DFT results

eta-AuSn4 in Ccce, initial space group Ccce by r²SCAN => energy of formation 0.03 eV/atom; vs observed: AuSn4 (η, PtSn4 type, Aea2): formation enthalpy -39.5 kJ/mol
PtFePdNi in P2/m by SevenNet-0 (machine-learned potential) => energy of formation -0.05 eV/atom
WNb3S7Te in Pm by SOGGA => density of states within about 0.4 eV of the Fermi level 0.603 states/eV per atom
NiCoSn4 in I422 by HSE => density of states within about 0.2 eV of the Fermi level 0.357 states/eV per atom